Calculated properties

Q: What does DFT-r2SCAN give for MnK2Cl4Br2 (No. 139) (+2.4% uniaxial strain along [001], other dimensions held)?
A: The largest spin moment on one atom is 3.080 μB.

Q: What does DFT-HSE06 give for CrCoLi2O4 (No. 12) (+1% uniaxial strain along [001])?
A: The largest spin moment on one atom is 2.820 μB.

Task: estimate the DFT-r2SCAN result for ilmenite TiNiO3.
Answer: largest spin moment on one atom 1.643 μB
Experimentally, it has an ordered moment of 2.2 μB (trigonal, for Ni, 4.2 K).

Task: estimate the DFT-HSE06 result for CrV2TiN4 (No. 74) (Imma order with 62% unlike pairs) (remark: doubtful).
Answer: largest spin moment on one atom 2.561 μB

Q: What does DFT-PBEsol give for MnMgO2 (No. 11) (+2.25% shear strain between [100] and [010])?
A: The largest spin moment on one atom is 4.307 μB, the energy relative to the unstrained cell is 1.134 meV/atom and the shear stress is 1.621 GPa.

Q: What does HISS give for MnLaSbO6 (No. 149) (at 3 GPa)?
A: The largest spin moment on one atom is 2.786 μB.

Q: What does DFT-PBEsol give for FePd4Au (Pmmm) (spins up-up-down-down)?
A: The largest spin moment on one atom is 3.155 μB, the energy relative to the parallel start is 74.42 meV per Fe atom and the density of states within about 0.4 eV of the Fermi level is 0.985 states/eV per atom.

Task: estimate the DFT (LDA) result for MnScAsO (No. 129) (spins up-up-down-down).
Answer: largest spin moment on one atom 1.800 μB

Task: estimate the DFT-HSE06 result for TiInF6 (R-3m).
Answer: largest spin moment on one atom 0.503 μB

Task: estimate the DFT (LDA) result for Cd2NiC10N4O8H14Cl4 (No. 2).
Answer: largest spin moment on one atom 1.504 μB

Task: estimate the PBE0 result for CuS2C2O6F6 (No. 2).
Answer: largest spin moment on one atom 0.789 μB

Q: What does DFT-HSE06 give for OsLu2LiO6 (No. 14) (on the lattice of LiLa2OsO6)?
A: The largest spin moment on one atom is 2.245 μB.